compound & case & method & remark & energy of adsorption before reaction (negative = favourable) [eV] & net energy change from isolated reactants to isolated products [eV] & energy of reaction from infinitely separated reactants to surface-bound products prior to desorption [eV] & energy required to desorb the volatile reaction product [eV] \\
\hline
single-silanol-terminated (101) surface of α-cristobalite SiO$_{2}$ with a hydroxyl density of 4.9 nm⁻² & etch step (*CH2)SiF3 + HCl(g) → *CH3 + SiClF3(g) (HCl breaking the last Si-C back bond), 1.63 nm² surface cell & HSE06-D3(BJ)//r2SCAN+rVV10 with a CCSD(T) cluster correction & not checked against measurements & -0.45 & -0.48 & -0.70 & 0.22 \\